the gas-phase dissociative electron attachment e⁻ + MoCl3(OiPr) → MoCl2(OiPr) + Cl⁻; PBE0-D3(BJ)//ωB97X-D3(BJ) (remark: not checked against measurements); thermochemical threshold at 0 K: -0.09 eV
the aqueous cleavage of the Si-N bond of Si(SiH3)(NH2)2-NHSiH3 (a cluster model of silicon-rich nitride) by HF2⁻, 3 further explicit waters, etchant at 1 mol/L, an alternative to the lowest path found, associative path; PBE0-D3(BJ)/SMD//B3LYP-D4 (remark: this method missed its lab check; ωB97M-V's Si-N barriers are far below those from measured etch rates); Gibbs energy of activation at 25 °C taken as the largest increase from the reactants or any preceding minimum: 76.5 kJ mol⁻¹
Si dangling bond backed by two Si and one O near the SiO$_{2}$/Si$_{0.75}$Ge$_{0.25}$(001) interface, with the Si$_{0.75}$Ge$_{0.25}$ strained to Si, 0.7 Å into the Si0.75Ge0.25 from interface 2, total charge 0, reaction: Si• + H2O → Si-OH + H; RPBE (remark: one path at one site in one model; the released atom ends up bonded, not free; not checked against measurements); initial-state energy on the reaction path, measured from the bare neutral dangling bond and isolated H$_{2}$O: 1.54 eV; E$_{TS}$ relative to neutral DB + H$_{2}$O(g): 1.60 eV; relative energy of the final state (zero: separated neutral dangling bond and H$_{2}$O gas molecule): 0.55 eV
Si (Fd-3m), ordered alloy with Ga on 1 of 16 Si sites, neutral Si15Ga cell of symmetry F-43m, in shear on (111) along [11-2], other stresses relaxed; DFT-r2SCAN; relative volume change at 21% shear strain: -1.3 %; relative volume change at 24.5% shear strain: -1.9 %; relative volume change at 28% shear strain: -2.7 %; relative volume change at 31.5% shear strain: -3.5 %; relative volume change at 35% shear strain: -4.3 %; relative volume change at 38.5% shear strain: -5.4 %
disordered RuO2 layer on Ru(0001), with 3.8 OH per nm² (a model of ruthenium's native oxide) versus amorphous SiO2 with 4.1 OH per nm², initial uptake of tricarbonyl(trimethylenemethane)ruthenium after the inhibitor acetic acid (100 Pa; a layer with a one-molecule gap in each cell wherever it stays), under 10 Pa of precursor; transition-state theory on rev-vdW-DF2//r2SCAN+rVV10 (no better than guessing on published processes) (remark: this method missed its lab check on sticking probabilities; first steps on ideal surfaces, not a film's selectivity; one patch of a glass that a learned potential made; the limits are for a further step that takes 1 s or no time; the reference surface relaxed to a lower form; the slab has a lower form; this approach missed its lab check on selectivity; uptake on oxidised Ru is rough); lower limit of log10 of the uptake rate on oxidized Ru over that on SiO$_{2}$ at 150 °C: -2.1; upper limit of the common logarithm of the ratio of the uptake rate on oxidized ruthenium to that on SiO$_{2}$ at 150 °C: 3.4
free-standing ($\bar{1}$11) slab of monoclinic (P21/c) Hf$_{0.5}$Zr$_{0.5}$O$_{2}$ with 5 cation layers, alternating Hf and Zr planes, 4 O adsorbed as peroxide on each surface per 44 Å² cell; r2SCAN+rVV10 (remark: not checked against measurements); average bond length d$_{avg}$ of O coordinated to 3 metal atoms at the surface with higher E$_{vac}$: 2.07 Å; mean atoms-in-molecules (AIM) charge per O atom bonded to 3 cations at the face whose vacuum level lies higher: -1.29 e; average bond length d$_{avg}$ of O coordinated to 4 metal atoms at the surface with higher E$_{vac}$: 2.20 Å; mean atoms-in-molecules (AIM) charge per O atom bonded to 4 cations at the face whose vacuum level lies higher: -1.35 e; mean bond length of peroxide O bound to 1 cation (at the face with the higher vacuum level): 2.02 Å; mean Bader charge of peroxide O bound to 1 cation (at the face with the higher vacuum level): -0.48 e
ζ-CoZn$_{13}$, DFT structure at the r2SCAN level, a axis longest and c shortest; r2SCAN + Boltzmann transport with a constant relaxation time (remark: this method missed its lab check on Hall coefficients for a constant mean free path); ordinary ⟨R$_{H}$⟩ (295 K, B → 0, orientation average): 2.61 ×10⁻¹⁰ m³/C
bare Mo(110) surface, reaction Ru(EtCp)2 → C14H17Ru* + H* (by C-H scission; Ru(EtCp)2 = bis(ethylcyclopentadienyl)ruthenium) at a full inhibitor layer of ethanol (bound by EtOH → C2H5O* + ½ H2; 5.9 per nm²), 1.54 nm² surface unit cell, gas-phase pressure of 10 Pa; transition-state theory on rev-vdW-DF2//r2SCAN+rVV10 (remark: not checked against measurements; an unconfirmed saddle; with estimated vibrations); Arrhenius activation energy at 250 °C, relative to the adsorbed state: 1.11 eV; log k (base 10, k in s⁻¹) for the surface reaction from the adsorbed state at 250 °C: 2.2; log10 of the rate constant of the reverse reaction in s⁻¹ at 250 °C: 4.1; log10 of the fraction of impinging molecules that react at 250 °C: -11.4
gas-phase reaction AlH2(iPr) → AlH3 + propene; ωB97M(2)//PBE0-D3(BJ) (remark: not checked against measurements); heat of reaction at 298 K (ΔH, negative if exothermic): 98.7 kJ mol⁻¹
Ca-doped tetragonal (P42/nmc) ZrO$_{2}$ with Ca on 6.25% of cation sites and compensating vacancies on 3.12% of O sites, in-plane cell vectors of the polar phase's (111) plane scaled by +2% biaxial strain, own orientation of lowest energy, one special quasi-random Zr$_{30}$Ca$_{2}$O$_{62}$ cell; r2SCAN+rVV10 (remark: the tetragonal cell is distorted, and is tetragonal only on average); density: 5.751 g/cm³; effective infrared-active mode frequency: 248 cm^-1
HCl* → Cl* + H* on Co/Si-terminated CoSi(100); optB88-vdW//rev-vdW-DF2 (remark: the same calculation in rev-vdW-DF2 missed its lab check); E$_{TS}$ − E$_{IS}$, with the adsorbed reactant as initial state: 0.13 eV; transition-state energy relative to the gas-phase reactant: -0.34 eV
amorphous InGaZnO4 (cooled at 270 K/ps), Zn atom (bonded to 3 O; to 4 O without the defect; 2.00 Å from the defect) at an O vacancy (charge 0; the missing O was bonded to 2 In, 1 Ga and 1 Zn; nearest metals Ga at 1.6 Å, In at 1.9 Å, Zn at 2.0 Å, In at 2.3 Å and In at 3.6 Å); LAK on r2SCAN geometries (remark: such values missed their lab check; a learned potential made the glass); electric quadrupole interaction constant C_Q(⁶⁷Zn): 38.2 MHz
α-cristobalite SiO2(101) with 4.9 single silanols per nm², O atom (in H3O3Si; bonded to H and O; accepting an H bond from O, donating an H bond to O) of the adsorbed product of the step O-SiH3* + O3 → O-SiH2(OOOH)* (earlier: SiH3(NiPr2) binds at O-H and loses NiPr2 as HNiPr2), coverage 0.61 per nm²; r2SCAN ΔSCF on r2SCAN+rVV10 geometries (remark: not checked against measurements; the product may have lower forms); O 1s initial-state shift vs O bound to O in gaseous O$_{3}$: -0.88 eV
Sr/Zr co-substituted wurtzite GaN with cation-site fractions of 4.17% Sr and 4.17% Zr, cell and ions relaxed to zero stress, single Ga$_{44}$Sr$_{2}$Zr$_{2}$N$_{48}$ SQS cell; DFT-HSE06 (remark: not checked against measurements); lattice parameter a: 3.236 Å; c-axis lattice constant: 5.221 Å
4H-SiC (P63mc), Y on C's site, 4H polytype, quasi-cubic (k) C site, charge +2, 1 unpaired electron, Y relaxed off the site; DFT-PBEsol (remark: from a small supercell, whose images affect the defect strongly); yttrium–silicon separation for the 3rd to 4th closest Si atoms in the combined coordination environment of Y and its starting site: 2.67 Å; longitudinal spring constant between yttrium and its 3rd through 4th nearest silicon atoms among the neighbors of its relaxed and initial positions: 7.6 eV/Å²
gas-phase reaction [InMe2I]2 → 2 InMe2I; CCSD(T)//PBE0-D3(BJ); ΔH$_{diss}$(298 K): 116.2 kJ mol⁻¹
surface-bound cyclohexa-1,3-diene on the (211) facet of Rh, chd: 1,3-cyclohexadiene; RPBE//rev-vdW-DF2 (remark: the same calculation in rev-vdW-DF2 missed its lab check); adsorption energy E$_{ads}$ (negative = bound): -1.52 eV; formation energy referenced to gas-phase CH$_{4}$ and H$_{2}$: 5.74 eV
amorphous Al$_{2}$O$_{3}$ with 7.2 OH/nm², reaction [C5H7O2]* + Mo(cht)(CO)3 → [C5H7O2]Mo(cht)(CO)2* + CO (Mo(cht)(CO)3 = tricarbonyl(cycloheptatriene)molybdenum) at a full inhibitor layer of acetylacetone (enol) (bound by Hacac + OH* → C5H7O2* + H2O; 3.6 per nm²), less one molecule per cell,, simulation cell cross-section 1.11 nm²; r2SCAN+rVV10 (remark: one patch of a glass that a learned potential made; the slab has a lower form); reacting Mo···O separation at the transition state: 2.41 Å; reacting Mo···C separation at the transition state: 2.63 Å
ScSi(010) slab with one Zn atom substituted at the Si site 5.4 Å below its Sc-terminated surface, axes c < a < b; BEEF-vdW on rescaled rev-vdW-DF2 geometries (remark: the same calculation in rev-vdW-DF2 missed its lab check on pure metals; run without spin, though it may be magnetic); substitutional energy of Zn at the Si site (μ_Zn and μ_Si from the pure solids): 1.10 eV
the aqueous cleavage of the Si-O bond of Si(OSiH3)F2-OSiH3 (a cluster model of SiO2) by water (helped by F⁻), 3 further explicit waters, etchant at 1 mol/L, associative path; ωB97M-V/SMD//B3LYP-D4 (remark: this method missed its lab check); reactant complex (RC) electronic energy relative to infinitely separated reactants: -53.0 kJ mol⁻¹; electronic energy of TS1 (Si–O bond formation) relative to the isolated reactants: -31.6 kJ mol⁻¹; ΔE$_{elec}$ of the first intermediate (adduct) vs. separated reactants: -54.8 kJ mol⁻¹; TS2 electronic energy (H transfer, vs. free reactants): -42.2 kJ mol⁻¹; E$_{elec}$ rel. to isolated reactants (2nd intermediate, adduct): -67.8 kJ mol⁻¹; relative electronic energy of TS3 (Si–O scission with H transfer, separated reactants = 0): -32.5 kJ mol⁻¹
AlN (P6$_{3}$mc, no. 186), shear displacement of 1/3[1$\bar{1}$00] across the (0001) slip plane, glide set, n = 2×10²⁰ cm⁻³; DFT-r2SCAN; magnitude of the slip vector: 1.794 Å
gaseous CrOCl2, name: dichlorooxochromium; ωB97M-V//ωB97X-D3(BJ); spin degeneracy of the electronic ground state: 3
amorphous multicomponent oxide with In, Ga and Zn cations in a mole ratio of 1:1:4, O atom (bonded to 1 Ga and 3 Zn; 3.12 Å from the defect) at an O vacancy holding one H (charge +1; as H on metal; the missing O was bonded to 1 Ga and 3 Zn; nearest metals Ga at 1.7 Å, Zn at 1.9 Å, Zn at 2.5 Å, Zn at 2.6 Å and Zn at 3.2 Å); DFT-r2SCAN (remark: not checked against measurements; a learned potential made the glass; includes a lasting rearrangement of the glass; without the cell's charged background, about 0.2 eV higher per unit of positive charge; with the core hole its sign may differ); initial-state contribution to the O 1s binding energy shift from the average over O atoms in the defect-free film: 0.03 eV; initial-state chemical shift of the O 1s XPS binding energy from the same atom's defect-free value: -0.17 eV
gas-phase dissociation SnMe3(OPh) → SnMe3 + OPh; B2GP-PLYP-D3(BJ)//ωB97X-D3(BJ) (remark: not checked against measurements; spin-contaminated); ΔE$_{diss}$(0 K): 3.17 eV